ωB97M-V//ωB97X-D3(BJ) gives the gas-phase reaction Mo((CH3)3CN)2(N(CH3)2)2 + SiH3OH → Mo((CH3)3CNH)((CH3)3CN)(N(CH3)2)2(OSiH3) (second reactant: a molecular model of a lone silanol, in its smallest model; surface modeled: silica) (remark: not checked against measurements) a reaction enthalpy ΔH_r (298 K) of -51.5 kJ mol⁻¹, a reaction free energy ΔG at 100 °C and 1 bar of 27.3 kJ mol⁻¹, a reaction free energy ΔG at 200 °C and 1 bar of 47.9 kJ mol⁻¹, a reaction free energy ΔG at 300 °C and 1 bar of 68.3 kJ mol⁻¹ and a reaction free energy ΔG at 400 °C and 1 bar of 88.4 kJ mol⁻¹.

ωB97M-V//ωB97X-D3(BJ) predicts that the gas-phase insertion Al(CH3CH(CH3)O)(CH3)2 + GeH2 → Al(CH3CH(CH3)O)(GeH2CH3)(CH3) has a reaction enthalpy ΔH_r (298 K) of -155.6 kJ mol⁻¹, a reaction free energy ΔG at 100 °C and 1 bar of -90.8 kJ mol⁻¹, a reaction free energy ΔG at 200 °C and 1 bar of -73.2 kJ mol⁻¹, a reaction free energy ΔG at 300 °C and 1 bar of -55.6 kJ mol⁻¹ and a reaction free energy ΔG at 400 °C and 1 bar of -38.1 kJ mol⁻¹.